First-principles data

rutile TiO2 with 2 In for Ti and 1 W for Ti in 16 formula units, lowest arrangement found, stress-free, space group P1 by r²SCAN+rVV10 (remark: not checked against measurements; the rutile cell can't hold a distortion that may lower it) → effective coordination number of In 6, largest displacement of In from its ideal site 0.06 Å, mean bond length of W 1.907 Å, shortest bond of W 1.851 Å, effective coordination number of W 5.8, largest displacement of W from its ideal site 0.10 Å
Co(0001) (clean surface), surface Co atom (bonded to H and 9 Co; level with the adsorbate-free surface's top heavy atom; one of 2 alike) beside the adsorbed product of the step OH* → O* + H* (earlier: OH is adsorbed alone), surface coverage 1.19 nm⁻² by PBEsol ΔSCF on r²SCAN+rVV10 geometries (remark: its calibration, in a metal, may not carry over; the product may have lower forms; about the mean of a spin-split line) → core-level Co 2p3/2 binding energy (from the Fermi level, calibrated to one measured line) 778.15 eV
α-cristobalite SiO2(101) with 4.9 single silanols per nm², band of the Si-O stretch of OH bonded to Si (mixed with the motion of the slab's own bonds; bend of OH bonded to Si; the higher in wavenumber of 2 such; 2 modes per cell) at the reacting site after the step O-H* + SiMe3(NEt2) → O-SiMe2(NEt2)* + CH4, 1.6 nm² cell by r²SCAN+rVV10 (remark: not checked against measurements; the product may have lower forms) → infrared intensity (per cell, field normal to the surface) 94 km/mol
adsorbed AlCl₃ on CoAl(110) (mixed Al/Co termination, PF₃ precoverage 3.3 nm⁻²), A = 0.91 nm² by RPBE//rev-vdW-DF2 (remark: the same calculation in rev-vdW-DF2 missed its lab check on clean surfaces) → adsorption energy (negative if bound) -0.24 eV
monoclinic zirconium oxide [P2₁/c, monoclinic], Sr-for-Zr substitution (Sr_Zr), charge -1, spin 1/2, about C1 symmetry, nucleus: Zr with 7 O at 2.03 to 2.44 Å, 2.04 Å from the atom with the most spin by DD-PBE0 on HSE06 geometries (remark: this charge is never the stable one) → quadrupole coupling eQVzz/h of ⁹¹Zr 28.7 MHz, net spin on the atom (in its Voronoi cell) -0.017 electrons
the reaction CH3CO* → CH3* + CO* on Ir(100) by r²SCAN+rVV10//rev-vdW-DF2 (remark: the same calculation in rev-vdW-DF2 missed its lab check) → activation barrier from the adsorbed reactant 1.27 eV
TS for inward diffusion of O at Ru(10-10), 7 O adatoms per cell (10.1 per nm²), the least tightly bound one between its lowest-energy adsorbed and absorbed (up to 2.15 Å deep) states, the rest staying on the surface by rev-vdW-DF2 (remark: the saddle leads to a state with another adatom moved) → vibrational frequency of O in the fixed host (lower of two modes across the path) 529 cm⁻¹, vibrational frequency of O in the fixed host (higher of two modes across the path) 713 cm⁻¹
C₂H₄ adsorbed on Al-terminated D023-ZrAl₃(110) by rev-vdW-DF2 → zero-point energy change on adsorption 0.03 eV, net Bader charge on the adsorbate -1.35 e, work function change on adsorption (one adsorbate per 1.47 nm²) 0.16 eV, highest harmonic wavenumber of the adsorbate 2955 cm-1
amorphous oxide of Ga and Zn in the atomic ratio 5:1, O atom (bonded to 3 Ga and 1 Zn; 3.25 Å from the defect) at an O vacancy holding two H (charge +2; as one H on metal and a hydroxyl; the missing O was bonded to 3 Ga; nearest metals Ga at 1.9 Å, Ga at 2.0 Å, Ga at 2.1 Å, Zn at 3.0 Å and Ga at 3.1 Å) by HSE06 on r²SCAN geometries (remark: such values missed their lab check; a learned potential made the glass) → quadrupole coupling C_Q of ¹⁷O 2.94 MHz
clean RuAl(110) surface, O atom (bonded to C; O-C 1.18 Å; one of 2 alike) of intact adsorbed dicobalt hexacarbonyl tert-butylacetylene, surface coverage 1.00 nm⁻² by RPBE ΔSCF on r²SCAN+rVV10 geometries (remark: not checked against measurements; partly dissociated, with a bond stretched by over 18%; at best metastable, as a reacted form is lower) → core-level O 1s binding-energy shift (relative to O bonded to C in gaseous CCTBA, after adding the adsorbate-free surface's work function) -3.97 eV
decomposition of surface-bound W(CH₃)₆ to surface-bound W(CH₂)(CH₃)₅ and hydrogen adatom on W(110) by r²SCAN+rVV10//rev-vdW-DF2 (remark: this method puts whole depositions too far uphill) → reaction energy (each species adsorbed separately) -3.65 eV
a-InGaZnO₄ (6.9 OH/nm²), W atom (in C8H18N2W; bonded to 2 N, and to 2 O of the surface) of the adsorbed product of the step O-H* + O-W(NtBu)2(NMe2)* → (O)2W(NtBu)2* + HNMe2 (earlier: W(NtBu)2(NMe2)2 binds at O-H and loses NMe2 as HNMe2), surface coverage 0.86 nm⁻² by HSE06 ΔSCF on r²SCAN+rVV10 geometries (remark: not checked against measurements; one small patch, and a learned potential made the glass; the surface is metastable, as it has a lower form; the product may have lower forms; less sure for a transition metal in a compound) → core-level W 4f7/2 binding-energy shift (relative to W bonded to 4 N in gaseous W(NtBu)2(NMe2)2) 0.57 eV
single interstitial Bi atom in a-Ta₄₀W₃₅Si₂₅, geometry-optimized from the largest cavities, site average by r2SCAN (remark: a learned potential made the glass) → Bader charge of Bi (at rest) -0.46 e, Bader volume of Bi (at rest) 22.1 Å³, magnetic moment of Bi (at rest) 0 μB, distance from Bi to its nearest atom (at rest) 2.70 Å
reaction Cu(P(CH3)3)(Cp)* + H* → Cu(P(CH3)3)* + CpH* on Al-terminated θ-CuAl2(001) precovered with 16.4 H per nm², A = 1.83 nm² by RPBE//rev-vdW-DF2 (remark: the barrier may be too high, as the path starts above the reactants' lowest state; the surface itself rearranges; the layer rearranges into a higher form than its reference, and a lower one may exist; may include a further rebuilding of the surface; DFT didn't follow the whole path; the clean surface's cell may differ in width; the clean surface's value is doubtful; it binds differently on the clean surface) → energy of the transition state less that on the clean surface, both relative to the gas 1.62 eV
rocksalt-structured ZnO with 4.17% of its cation sites taken by Na and 4.17% by In, σ = 0, single SQS configuration, Zn₄₄Na₂In₂O₄₈ by PBEsol (remark: not checked against measurements) → lattice constant a 4.292 Å
Zr substituting for Ni at the Σ5 (310)[001] symmetric tilt grain boundary in CsCl-type NiAl, 0.52 nm² of boundary per Zr atom, tensile test along the boundary normal at T = 0 K, in-plane lattice constants held fixed, 112-site bicrystal, shortest in-plane dimension 5.7 Å, boundary separation 13 Å, zero strain at the length of the solute-free bicrystal by r2SCAN (remark: not fully relaxed) → radius of the largest void, to the nearest nucleus (at 27% strain) 3.6 Å, largest lateral slip between neighbouring atoms (at 27% strain) 3.2 Å
zincblende gallium(III) arsenide [F-43m, cubic], Fe at an interstitial site (Feᵢ), μ_tot(q = +2) = 4 μB, μ_tot(q = +1) = 3 μB, q = +2 in a metastable atomic configuration by HISS (remark: such barriers missed their lab check, and real ones can be far lower) → classical capture barrier from the configuration-coordinate curves (hole capture at charge +1) 0.00 eV, Marcus capture barrier (hole capture at charge +1) 0.00 eV
reaction CoCp(CO)2* → CoCp(CO)* + CO* on Co/Si-terminated CoSi(100) precovered with 20.5 Co per nm², A = 1.56 nm² by optB88-vdW//rev-vdW-DF2 (remark: the same calculation in rev-vdW-DF2 missed its lab check on clean surfaces' barriers; no saddle was found on the path; it binds differently on the clean surface) → energy of the proposed path's top less that on the clean surface, both relative to the gas -1.17 eV
greenockite (cadmium(II) sulfide), Sr-for-Cd substitution (Sr_Cd) by DD-RSH-CAM (remark: a further charge may be stable) → only stable charge 0.00 e
amorphous multicomponent oxide with In, Ga and Zn cations in a mole ratio of 5:1:6, O atom (of a hydroxyl; neighbours In at 2.24 Å (which has 6 O), In at 2.28 Å (6 O), In at 2.34 Å (6 O); H at 0.996 Å; 1.0 Å from the defect) at interstitial H (charge +1; as a hydroxyl; nearest metals Zn at 2.4 Å, In at 2.5 Å, In at 2.6 Å, In at 2.7 Å and In at 3.0 Å), 1 eV broadening, energies calibrated against the measured ZnO peak by LAK with a full core hole on r²SCAN geometries (remark: not checked against measurements; a learned potential made the glass; the structure isn't a minimum in HSE06) → peak cross-section of the O K-edge absorption (1st of 2 peaks) 0.98 Mb, peak cross-section of the O K-edge absorption (2nd of 2 peaks) 1.26 Mb
H interstitial in amorphous In-W-O (In:W = 14:1), N = 156 atoms, sample 2, EF − E_CBM = 0, with respect to ½H₂ by HISS (remark: a learned potential made the glass; not checked against measurements) → formation energy at the most stable site (charge +1) -0.81 eV, formation energy at the most stable site (charge -1, counting only the hydride at -1) 0.17 eV
reaction SiH₂I₂* → SiH₂I* + I* on Si-terminated NbSi₂(10-12) precovered with 7.8 CH₃O per nm², A = 1.53 nm² by harmonic transition-state theory on RPBE//rev-vdW-DF2 (remark: the saddle has no imaginary mode on a rigid slab; the surface itself rearranges; the layer rearranges into a higher form than its reference, and a lower one may exist; any barrier to entering the layer is left out) → log10 of the reaction probability per collision from the gas (300 °C, if the layer doesn't block it) -51.0
the gas-phase dissociative ionization e⁻ + Y(NMe2)2(OH) → Y(NMe2)(OH) + NMe2⁺ (rearranged) + 2 e⁻ by PBE0-D3(BJ)//ωB97X-D3(BJ) (remark: not checked against measurements) → thermochemical threshold energy at 0 K 9.23 eV
HfO₂ in the antipolar Pbca structure, dual-substituted on the cation sublattice with 6.25% Sc and 6.25% V, σ = 0, single SQS configuration, Hf₂₈Sc₂V₂O₆₄ by HSE06 on r²SCAN+rVV10 geometries (remark: not checked against measurements) → calculated band gap (counting any defect levels) 3.13 eV
β-Si₃N₄(0001) termination carrying 6.0 NH₂ + 6.0 NH per nm², C atom (in C5H4F3O2, which has no bond to the surface; bonded to H and 2 C) of reacted trifluoroacetylacetone (enol) (split into C5H4F3O2 (with no bond to the surface) and H (on N)), surface coverage 0.67 nm⁻² by HSE06 ΔSCF on r²SCAN+rVV10 geometries (remark: not checked against measurements; other products may be lower) → core-level C 1s binding-energy shift (relative to C bonded to H and 2 C in gaseous Htfac) -2.89 eV
amorphous multicomponent oxide with In, Ga and Zn cations in a mole ratio of 4:1:1, O atom (bonded to 2 In and 1 Ga; 3.80 Å from the defect) at an O vacancy holding two H (charge 0; as two H on metals; the missing O was bonded to 3 In; nearest metals In at 2.1 Å, In at 2.2 Å, In at 2.2 Å, In at 3.0 Å and In at 3.4 Å) by HSE06 on r²SCAN geometries (remark: such values missed their lab check; a learned potential made the glass) → quadrupole coupling C_Q of ¹⁷O 4.61 MHz
ferroelectric orthorhombic HfO₂ (space group Pca21) with 1.56% of the anion sites occupied by S, at zero stress, Hf₃₂O₆₃S supercell without domain walls, tensor axes: 1 long axis, 3 along P (P = 0 in fluorite) by PBEsol (remark: not checked against measurements) → elastic constant C11 387 GPa, elastic constant C22 385 GPa, elastic constant C33 372 GPa, elastic constant C23 129 GPa, elastic constant C13 115 GPa, elastic constant C12 155 GPa
4H-silicon carbide, Nb-for-Si substitution (Nb_Si), 4H polytype, charge 0, spin 1/2, on the quasi-cubic site of Si, about C1 symmetry, nucleus: Si with 4 C at 1.86 to 1.91 Å, 3.02 Å from the atom with the most spin by r²SCAN on HSE06 geometries (remark: not fully relaxed; the isotropic part lacks core polarization) → isotropic ²⁹Si hyperfine coupling a -44.2 MHz, axial ²⁹Si hyperfine coupling b (A∥ = a + 2b) -1.29 MHz
tantalum monocarbide (TaC) [Fm-3m, cubic], Sb hopping between interstitial positions by r2SCAN → Bader charge of Sb (at the transition state) 0.62 e, magnetic moment of Sb (at the transition state) 0 μB, relaxation volume (at the transition state) 33.8 Å³, shortest Sb-C distance (at the transition state) 2.05 Å, shortest Sb-Ta distance (at the transition state) 2.42 Å
RuTi [Pm-3m, cubic], Ta diffusion via vacancies, on the Ti sublattice, in a pair with one Ti vacancy by optB86b-vdW on r²SCAN geometries (remark: not checked against measurements) → solute-vacancy binding energy (positive if they attract) 0.15 eV
trinickel silicide (Ni₃Si) [Pm-3m, cubic], Ge hopping between interstitial positions by optB86b-vdW on r²SCAN geometries (remark: not checked against measurements) → migration barrier (within the (100) plane) 0.73 eV, migration barrier (in all three dimensions) 1.17 eV, solution energy at the highest saddle (against bulk Ge) 4.17 eV
substitutional B on the Si site with added H near the HfO₂/Si(001) interface, d = 0.0 Å from interface 1 (upper Si(001)/a-HfO₂ interface) into amorphous HfO₂ by HSE06 (remark: one site in one model; includes a wider rearrangement of the stack; the passivant doesn't stay bonded at the defect; not checked against measurements) → passivation reaction energy (negative if exothermic) exchanging atoms with H2 molecules (Fermi level at mid-gap of Si) -0.60 eV